Simulation summary

rock salt AlN with Mg on 16.7% of the cation sites and V on 8.33% of the cation sites, stress-free, one quasi-random Al36Mg8V4N48 cell by r2SCAN+rVV10 -> mean net Bader charge of Al 2.54 e, mean net Bader charge of V 2.03 e, mean net Bader charge of Mg 1.71 e, mean net Bader charge of N -2.36 e
wurtzite AlN co-doped with Mg (25% of cation sites) and Ti (25% of cation sites), stress-free, one quasi-random Al24Mg12Ti12N48 cell by r2SCAN+rVV10 -> mean net Bader charge of Al 2.50 e, mean net Bader charge of Mg 1.70 e, mean net Bader charge of Ti 2.02 e, mean net Bader charge of N -2.18 e
zb-Al0.75Sc0.25N:Ga with Ga on 16.7% of cation sites, stress-free, one quasi-random Al28Sc12Ga8N48 cell by r2SCAN+rVV10 -> mean net Bader charge of Al 2.48 e, mean net Bader charge of Sc 1.87 e, mean net Bader charge of Ga 1.61 e, mean net Bader charge of N -2.19 e
wurtzite-structure Al0.83Sc0.17N with 2.08% of its cation sites occupied by In, stress-free, one quasi-random Al39Sc8InN48 cell by r2SCAN+rVV10 -> mean net Bader charge of Al 2.50 e, mean net Bader charge of In 1.52 e, mean net Bader charge of Sc 1.88 e, mean net Bader charge of N -2.37 e
Y-doped rocksalt Al0.75Sc0.25N with 4.17% of the cation sites substituted, stress-free, one quasi-random Al34Sc12Y2N48 cell by r2SCAN+rVV10 -> mean net Bader charge of Al 2.52 e, mean net Bader charge of Sc 1.89 e, mean net Bader charge of Y 1.96 e, mean net Bader charge of N -2.34 e
NaCl-type AlN with 16.7% Be and 16.7% Hf substitution on the cation sublattice, stress-free, one quasi-random Al32Be8Hf8N48 cell by r2SCAN+rVV10 -> mean net Bader charge of Al 2.53 e, mean net Bader charge of Hf 2.40 e, mean net Bader charge of Be 1.74 e, mean net Bader charge of N -2.38 e
rock salt Al0.67Sc0.33N with compensating vacancies on 2.08% of the cation sites and compensating vacancies on 2.08% of the N sites, stress-free, one quasi-random Al31Sc16N47 cell by r2SCAN+rVV10 -> mean net Bader charge of Al 2.52 e, mean net Bader charge of Sc 1.90 e, mean net Bader charge of N -2.31 e
Er-doped rocksalt AlN with 33.3% of the cation sites substituted, stress-free, one quasi-random Al32Er16N48 cell by r2SCAN+rVV10 -> mean net Bader charge of Al 2.50 e, mean net Bader charge of Er 1.92 e, mean net Bader charge of N -2.30 e
Gd-doped rocksalt Al0.75Sc0.25N with 16.7% of the cation sites substituted, stress-free, one quasi-random Al28Sc12Gd8N48 cell by r2SCAN+rVV10 -> mean net Bader charge of Al 2.50 e, mean net Bader charge of Sc 1.89 e, mean net Bader charge of Gd 1.87 e, mean net Bader charge of N -2.24 e
wurtzite-structure AlN with 16.7% of its cation sites occupied by B, (0001) film at +3% biaxial strain, one quasi-random Al40B8N48 cell by r2SCAN+rVV10 -> mean net Bader charge of Al 2.50 e, mean net Bader charge of B 2.21 e, mean net Bader charge of N -2.45 e
h-BN-like AlN with 2.08% B substitution on the cation sublattice, layers constrained to be planar, stress-free, one quasi-random Al47BN48 cell by r2SCAN+rVV10 -> mean net Bader charge of Al 2.53 e, mean net Bader charge of B 2.22 e, mean net Bader charge of N -2.52 e
wurtzite AlN co-doped with Zn (16.7% of cation sites) and Zr (16.7% of cation sites), (0001) film at +3% biaxial strain, one quasi-random Al32Zn8Zr8N48 cell by r2SCAN+rVV10 -> mean net Bader charge of Al 2.49 e, mean net Bader charge of Zn 1.09 e, mean net Bader charge of Zr 2.31 e, mean net Bader charge of N -2.23 e
6.25 cat.% Al + 6.25 cat.% Sc co-doped tetragonal Hf0.5Zr0.5O2 (P42/nmc) with compensating O vacancies on 3.12% of O sites, stress-free, one quasi-random Hf14Zr14Al2Sc2O62 cell by r2SCAN+rVV10 (remark: the tetragonal cell is distorted, and is tetragonal only on average) -> mean net Bader charge of Al 2.58 e, mean net Bader charge of Hf 2.73 e, mean net Bader charge of Zr 2.69 e, mean net Bader charge of Sc 2.13 e, mean net Bader charge of O -1.38 e
wurtzite AlN co-doped with Zn (16.7% of cation sites) and Si (16.7% of cation sites), (0001) film at -1% biaxial strain, one quasi-random Al32Zn8Si8N48 cell by r2SCAN+rVV10 -> mean net Bader charge of Al 2.50 e, mean net Bader charge of Zn 1.11 e, mean net Bader charge of Si 3.16 e, mean net Bader charge of N -2.38 e
wurtzite-structure Al0.67Sc0.33N with 8.33% of its cation sites occupied by Y, (0001) film at -3% biaxial strain, one quasi-random Al28Sc16Y4N48 cell by r2SCAN+rVV10 -> mean net Bader charge of Al 2.49 e, mean net Bader charge of Sc 1.86 e, mean net Bader charge of Y 1.94 e, mean net Bader charge of N -2.24 e
wurtzite-structure Al0.67Sc0.33N with 8.33% of its cation sites occupied by Ga, stress-free, one quasi-random Al28Sc16Ga4N48 cell by r2SCAN+rVV10 -> mean net Bader charge of Al 2.49 e, mean net Bader charge of Sc 1.88 e, mean net Bader charge of Ga 1.63 e, mean net Bader charge of N -2.22 e
wurtzite-structure AlN with 33.3% of its cation sites occupied by La, (0001) film at +3% biaxial strain, one quasi-random Al32La16N48 cell by r2SCAN+rVV10 -> mean net Bader charge of Al 2.46 e, mean net Bader charge of La 1.81 e, mean net Bader charge of N -2.25 e
layered hexagonal (held flat) AlN with Sc on 37.5% of the cation sites, stress-free, one quasi-random Al30Sc18N48 cell by r2SCAN+rVV10 -> mean net Bader charge of Al 2.51 e, mean net Bader charge of Sc 1.88 e, mean net Bader charge of N -2.27 e
wurtzite AlN co-doped with Ca (16.7% of cation sites) and Zr (16.7% of cation sites), (0001) film at -2% biaxial strain, one quasi-random Al32Ca8Zr8N48 cell by r2SCAN+rVV10 -> mean net Bader charge of Al 2.49 e, mean net Bader charge of Ca 1.42 e, mean net Bader charge of Zr 2.25 e, mean net Bader charge of N -2.27 e
wurtzite AlN with silicon substituted on 12.5% of cation sites and a compensating cation-vacancy concentration of 4.17% of cation sites, stress-free, one quasi-random Al40Si6N48 cell by r2SCAN+rVV10 -> mean net Bader charge of Al 2.50 e, mean net Bader charge of Si 3.15 e, mean net Bader charge of N -2.48 e
antipolar orthorhombic (Pbca) HfO2 with Al on 12.5% of the cation sites and compensating vacancies on 3.12% of the O sites, with the dopants filling adjacent cation planes in turn, normal to the polar phase's a axis, stress-free, Hf28Al4O62 cell by r2SCAN+rVV10 -> mean net Bader charge of Al 2.59 e, mean net Bader charge of Hf 2.73 e, mean net Bader charge of O -1.40 e
h-BN-like AlN with 16.7% Yb substitution on the cation sublattice, layers constrained to be planar, stress-free, one quasi-random Al40Yb8N48 cell by r2SCAN+rVV10 -> mean net Bader charge of Al 2.51 e, mean net Bader charge of Yb 1.91 e, mean net Bader charge of N -2.41 e
zb-Al0.67Sc0.33N:Y with Y on 2.08% of cation sites, stress-free, one quasi-random Al31Sc16YN48 cell by r2SCAN+rVV10 -> mean net Bader charge of Al 2.48 e, mean net Bader charge of Sc 1.86 e, mean net Bader charge of Y 1.93 e, mean net Bader charge of N -2.26 e
planar-constrained hexagonal h-AlN with 16.7% of the cations replaced by Zn and 16.7% by Hf, stress-free, one quasi-random Al32Zn8Hf8N48 cell by r2SCAN+rVV10 -> mean net Bader charge of Al 2.52 e, mean net Bader charge of Zn 1.13 e, mean net Bader charge of Hf 2.35 e, mean net Bader charge of N -2.26 e
zinc-blende-type AlN alloyed with Ca and V at cation fractions of 33.3% and 16.7%, respectively, stress-free, one quasi-random Al24Ca16V8N48 cell by r2SCAN+rVV10 -> mean net Bader charge of Al 2.47 e, mean net Bader charge of V 1.94 e, mean net Bader charge of Ca 1.43 e, mean net Bader charge of N -2.04 e
zb-AlN:Sc with Sc on 50% of cation sites, stress-free, one quasi-random Al24Sc24N48 cell by r2SCAN+rVV10 -> mean net Bader charge of Al 2.48 e, mean net Bader charge of Sc 1.86 e, mean net Bader charge of N -2.17 e
Ga-doped rocksalt Al0.83Sc0.17N with 16.7% of the cation sites substituted, stress-free, one quasi-random Al32Sc8Ga8N48 cell by r2SCAN+rVV10 -> mean net Bader charge of Al 2.53 e, mean net Bader charge of Sc 1.90 e, mean net Bader charge of Ga 1.75 e, mean net Bader charge of N -2.30 e
h-BN-like Al0.75Sc0.25N with 2.08% B substitution on the cation sublattice, layers constrained to be planar, stress-free, one quasi-random Al35Sc12BN48 cell by r2SCAN+rVV10 -> mean net Bader charge of Al 2.51 e, mean net Bader charge of Sc 1.88 e, mean net Bader charge of B 2.24 e, mean net Bader charge of N -2.35 e
polar orthorhombic (space group No. 29) ZrO2 co-substituted with Al (6.25% of cation sites) and Sc (6.25% of cation sites) plus compensating O-site vacancies (3.12% of O sites), stress-free, one quasi-random Zr28Al2Sc2O62 cell by r2SCAN+rVV10 (remark: a more distorted form of the stress-free polar phase is lower) -> mean net Bader charge of Al 2.58 e, mean net Bader charge of Zr 2.68 e, mean net Bader charge of Sc 2.13 e, mean net Bader charge of O -1.36 e
planar-constrained hexagonal h-AlN with 16.7% of the cations replaced by Mg and 8.33% by Ta, clamped to the wurtzite phase's (0001) plane at +1% biaxial strain, one quasi-random Al36Mg8Ta4N48 cell by r2SCAN+rVV10 -> mean net Bader charge of Al 2.52 e, mean net Bader charge of Mg 1.70 e, mean net Bader charge of Ta 2.53 e, mean net Bader charge of N -2.39 e
zinc blende Al0.67Sc0.33N with La on 16.7% of the cation sites, stress-free, one quasi-random Al24Sc16La8N48 cell by r2SCAN+rVV10 -> mean net Bader charge of Al 2.47 e, mean net Bader charge of Sc 1.85 e, mean net Bader charge of La 1.78 e, mean net Bader charge of N -2.15 e
zb-Al0.67Sc0.33N:Lu with Lu on 12.5% of cation sites, stress-free, one quasi-random Al26Sc16Lu6N48 cell by r2SCAN+rVV10 -> mean net Bader charge of Al 2.48 e, mean net Bader charge of Sc 1.86 e, mean net Bader charge of Lu 1.90 e, mean net Bader charge of N -2.20 e